Ir(111) with 1.0×10¹⁴ cm⁻² F adsorbed on the terrace, etch step *IrF + *F → IrF2(g) (the Ir is an adatom, and takes F from the terrace), periodic surface cell, 1.02 nm² in area
functional: r²SCAN+rVV10
remark: not checked against measurements
reaction energy excluding product desorption: 0.38 eV

O transfer from adsorbed acac to the Mo(110) surface to form adsorbed CH3CCHC(CH3)O, acac: acetylacetonate
functional: RPBE//rev-vdW-DF2
remark: not checked against measurements
reaction energy with each species adsorbed separately: -1.67 eV

3C-silicon carbide, substitutional Pb impurity at the Si site, charge state q = 0
functional: PBEsol (partly with r²SCAN force constants) + T-matrix
remark: not checked against measurements; from a small supercell, whose images affect the defect strongly
resonance frequency for phonon scattering: 3.2 THz

single yttrium adatom on a suspended pristine graphene membrane
functional: HSE06+rVV10 on r²SCAN+rVV10 geometries
remark: the same calculation in r2SCAN+rVV10 missed its lab check
binding strength at the deepest site, measured from the isolated atom (positive if bound): 1.69 eV
E_TS − E_free atom for penetration through the sheet: 7.57 eV

clean Si(111)-2×2 with adatoms, reaction SiH3CH3(g) → SiH3* + CH3* (dissociative adsorption; SiH3 goes to the Si rest atom and CH3 to the Si adatom) at an adatom and the nearest rest atom (bare Si and bare Si), simulation box cross-sectional area: 1.54 nm2
functional: HSE06-D3(BJ)//r²SCAN+rVV10
remark: r2SCAN+rVV10 missed its lab check on barriers
activation energy E_a measured from the adsorbed state: 1.12 eV
energy of the activated complex with the isolated reactants taken as zero: 0.66 eV
backward energy barrier: 2.92 eV
effective barrier (largest climb from any state to a later one along the reaction path): 1.12 eV

α-quartz SiO2 in P3221, As on Si's site next to N on O's site, charge 0
functional: r²SCAN
Bader charge on a single O atom at 3.9 Å from the defect centre: -1.61 e

clean (110) surface of molybdenum in comparison with amorphous SiO2 bearing 4.1 OH per square nanometer, initial uptake of bis(tert-butylimido)bis(dimethylamido)molybdenum after the inhibitor 3-hexyne (100 Pa; a full layer wherever it stays), 10 Pa precursor partial pressure
functional: transition-state theory on r²SCAN+rVV10 (no better than guessing on published processes)
remark: this method missed its lab check on sticking probabilities; first steps on ideal surfaces, not a film's selectivity; one patch of a glass that a learned potential made; the slab has a lower form; this approach missed its lab check on selectivity; uptake on Mo(110) is rough; uptake on SiO2 may be too high
decadic logarithm of the uptake rate ratio r(Mo(110))/r(SiO2) at 150 °C: -48.1
decadic logarithm of the uptake rate ratio r(Mo(110))/r(SiO2) at 250 °C: -41.1
decadic logarithm of the uptake rate ratio r(Mo(110))/r(SiO2) at 350 °C: -36.3

Sb at the fcc Cu Σ5 (310)[001] symmetric tilt GB, solute on the Cu site 1.6 Å away from the interface plane, boundary area of 0.81 nm² per solute atom
functional: r²SCAN
remark: this method missed its lab check
energy of the segregated solute minus that of the solute on a substitutional site in bulk Cu: -0.41 eV

rutile-structured TiO2, (110) film strained 25% of the way to the lattice of RhO2, space group Ima2, the ideal rutile cell's axes a ≤ b, single domain at 0 K and fixed strain
functional: GGA-PBEsol
remark: the same calculation in r2SCAN+rVV10 missed its lab check; its symmetry isn't settled; undoped rutile TiO2 comes out much too soft
large-signal ε_r (E ⊥ film plane, ±1 MV/cm): 276
through-thickness polarization induced by a 1 MV/cm field: 24.33 μC/cm²
dielectric energy storage density under a field of 1 MV/cm perpendicular to the film: 8.53 J/cm³

clean TiN(100) surface, C atom (in C8H10O2Ru; bonded to 3 H and C; 3.3 Å above the adsorbate-free surface's top heavy atom) of the adsorbed product of the step Ru(dmbd)(CO)3 → Ru(dmbd)(CO)2* + CO* (dmbd = 2,3-dimethylbutadiene), areal coverage of 0.86 per square nanometer
functional: RPBE ΔSCF on r²SCAN+rVV10 geometries
remark: its lab check passed, but had no case like this; the product may have lower forms
C 1s core-electron binding energy (CEBE) from E_F on a scale anchored to one measured line: 285.33 eV

second intermediate in the aqueous cleavage of the Si-Ge bond of Si(GeH3)F2-GeH3 (a cluster model of SiGe) by water, 3 further explicit waters, in pure water, associative path; at this point: with the bond broken and a new group on the center
functional: B3LYP-D4/C-PCM
Si–Ge distance to the leaving group: 4.384 Å
new-bond length d(Si–O): 1.617 Å
angle of the new bond relative to the bond to the leaving group: 34 °

aluminum nitride, substitutional P impurity at the N site, charge +3, spin 1/2, about C1 symmetry, nucleus: N with 4 Al at 1.83 to 1.91 Å, 3.19 Å from the atom with the most spin, mean of 2 alike
functional: HSE
remark: a lower, rearranged state exists
isotropic ¹⁴N hfcc: 8.35 MHz
¹⁴N anisotropic hyperfine constant b (A∥ = a + 2b): 4.00 MHz
¹⁴N quadrupole coupling constant e²qQ/h: 0.41 MHz
quadrupole asymmetry parameter: 0.51
Voronoi spin population of the atom: 0.075 electrons
s-orbital spin population in the atom's PAW sphere: 0.004 electrons

In2O3 (cubic, Ia-3) with a substitutional Tl content of 9.5×10²⁰/cm³ (3.12% of In lattice sites), neutral dopant in a periodic supercell, site coordinated by 6 O, undoped r2SCAN lattice parameters, site symmetry 2, without SOC
functional: r²SCAN
remark: not checked against measurements; another form is close in energy, and other methods may prefer it
number of free carriers per dopant atom in the host bands: 0.00

reactant complex (RC) for the abstraction ScBr3(g) + SiH3(g) → ScBr2(g) + SiH3Br(g), doublet state
functional: ωB97X-D3(BJ)
entropy change from the isolated reactants at 298 K and 1 bar: -129.1 J/(mol K)
Sc–Si bond length (additional bond between the reactants): 2.79 Å
Sc-Si Mayer bond order (extra bond between the reactants): 0.48
Hirshfeld group charge Q of the atoms originating from the first reactant: -0.13 e
summed atomic spin populations Σρ_spin of the reactant 1 fragment: 0.46

Pt(001)/wz-Al0.67Sc0.33N(0001)/Pt(001) heterostructure under short-circuit conditions, 8 cation planes thick, ordered alloy with zigzag chains of the rarer cation, fcc Pt strained to fit the film, abrupt single-domain model, at the interface that the polarization points toward
functional: r²SCAN+rVV10
remark: not checked against measurements; the electrode is strained by up to 5.8%
distance along the interface normal from the film's last cations to the 1st electrode layer: 2.18 Å
buckling of the first electrode layer: 0.62 Å
areal charge density σ of the nearer electrode half from Bader analysis: -5.55 e/nm²
average net charge on the film's outermost nitrogen atoms from Bader analysis: -2.13 e
height of the film's outermost N atom relative to its last cation plane: -0.25 Å

surface reaction CHF2_ads → CF2_ads + H_ads on single-crystal Rh(111)
functional: optB88-vdW//rev-vdW-DF2
remark: the same calculation in rev-vdW-DF2 missed its lab check
reaction barrier measured from the adsorbed reactant: 0.46 eV

the gas-phase dissociative electron attachment e⁻ + MoHCl → MoH + Cl⁻
functional: PBE0-D3(BJ)//ωB97X-D3(BJ)
remark: not checked against measurements
reaction threshold energy from thermochemistry at 0 K: 0.33 eV

rock salt AlN with Zn on 25% of the cation sites and Ti on 25% of the cation sites, stress-free, one quasi-random Al24Zn12Ti12N48 cell
functional: LDA
remark: the same calculation in r2SCAN+rVV10 missed its lab check
relative energy (wurtzite phase = 0): 136.8 meV per formula unit

gaseous RhO3⁻, triplet, anion of: rhodium trioxide
functional: ωB97X-D3(BJ)
zero-point vibrational energy: 0.213 eV

zinc- and germanium-codoped wurtzite AlN, with 8.33% and 8.33% of cation sites occupied, respectively, zero pressure, one Al40Zn4Ge4N48 SQS
functional: r²SCAN+rVV10
V per cation: 21.09 Å³
c/a ratio: 1.609
average internal parameter u: 0.3806

O atom loss from gaseous WOF4 to form WF4
functional: r²SCAN-D4//ωB97X-D3(BJ)
remark: not checked against measurements
0 K bond dissociation energy: 7.52 eV

the gas-phase dissociative ionization e⁻ + BCl2(OSiMe3) → BCl(OSiMe3) + Cl⁺ + 2 e⁻
functional: ωB97M-V//ωB97X-D3(BJ)
remark: not checked against measurements
reaction threshold energy from thermochemistry at 0 K: 18.23 eV

bare ruthenium(0001), reaction Ru(EtCp)(NC4H4) → Ru(EtCp)* + NC4H4* (Ru(EtCp)(NC4H4) = (ethylcyclopentadienyl)(pyrrolyl)ruthenium) at a full inhibitor layer of (dimethylamino)trimethylsilane (bound by SiMe3(NMe2) → SiC5H14N* + ½ H2; 1.9 per nm²), lateral cell area 1.57 nm², under 10 Pa of gas
functional: transition-state theory on r²SCAN+rVV10
remark: not checked against measurements; from a constrained structure, not a true saddle; the inhibitors move aside, over an unknown barrier; the product can fall back, so it assumes a further step that takes 1 s; the top may be a constrained point on the way into the layer; with estimated vibrations
log10 of the site-normalized net reaction rate in s⁻¹ at 150 °C, with competing channels neglected: -5.7
log10 of the site-normalized net reaction rate in s⁻¹ at 250 °C, with competing channels neglected: -7.2
log10 of the site-normalized net reaction rate in s⁻¹ at 350 °C, with competing channels neglected: -8.2

tin substituting for germanium in a free-standing black-phosphorus-like puckered GeSe monolayer
functional: r²SCAN+rVV10
stable charge state at midgap Fermi level: 0.00 e

a-InGaZnO (In:Ga:Zn = 2:2:1), O atom (bonded to 1 In, 1 Ga and 1 Zn; 2.69 Å from the defect) at interstitial H (charge -1; as H on metal; nearest metals Ga at 1.8 Å, In at 1.9 Å, Ga at 2.8 Å, In at 3.1 Å and In at 3.3 Å)
functional: r²SCAN
remark: such values missed their lab check; a learned potential made the glass; usually not the lowest form at this charge
¹⁷O quadrupole coupling C_Q (eQV_zz/h): 5.36 MHz
η (EFG): 0.25

intermediate in the aqueous cleavage of the Si-C bond of Si(OH)3-CH2OH (a cluster model of a low-k film, as made or after a plasma) by water, 3 further explicit waters, in pure water, associative path; at this point: adduct
functional: B3LYP-D4/C-PCM
Si–C distance to the leaving group: 1.908 Å

gaseous SiCl(OSiH3)⁺, doublet, cation of: chloro(siloxo)silicon
functional: ωB97X-D3(BJ)
Hirshfeld charge of the central Si atom: 0.77 e
Hirshfeld charge on Cl: 0.12 e
Hirshfeld charge on the siloxo ligand: 0.12 e
Hirshfeld spin population on the central Si atom: 0.71
net Hirshfeld spin population at the Cl site: 0.18
Hirshfeld spin population on the siloxo ligand: 0.12

monolayer SnSe (SnS type), geometry optimization started from a polar phase
functional: r²SCAN
remark: not checked against measurements
valence band edge E_v relative to the vacuum above the top surface: -4.731 eV
vacuum-aligned CBM (top-side vacuum reference): -3.255 eV

the gas-phase ion-pair formation e⁻ + NbF4Cl → NbF4⁺ + Cl⁻ + e⁻
functional: r²SCAN-D4//ωB97X-D3(BJ)
remark: not checked against measurements
reaction threshold energy from thermochemistry at 0 K: 8.29 eV

dissociation of adsorbed CH3CH2CH2 into adsorbed CH3CHCH2 and adsorbed H on the Ru/Si-terminated (110) surface of CsCl-type RuSi
functional: rev-vdW-DF2
remark: not checked against measurements
reaction energy with each species adsorbed separately: -0.06 eV

F_i in an m-HfO2(001) stack with Ti3AlC(001) electrodes on both sides, distance to the outermost electrode plane 2.0 Å, interface 1, sheet density 7.5×10¹³ cm⁻²
functional: HSE
remark: one site in one model; includes a false magnetism of the electrode
number of electrons transferred from the defect to the electrode (Bader): -0.50
Q_Bader(F): -0.93 e

one In atom on free-standing monolayer 1H-MoS2 with one S vacancy in the upper face, at 4% biaxial tension
functional: rev-vdW-DF2 on r²SCAN+rVV10 geometries
remark: not checked against measurements; assumes that the spin changes freely
ΔE‡ for downward passage through the sheet, relative to the landing site on the upper face: 4.45 eV
through-layer migration barrier for an atom landing on the lower face, relative to its landing site: 4.28 eV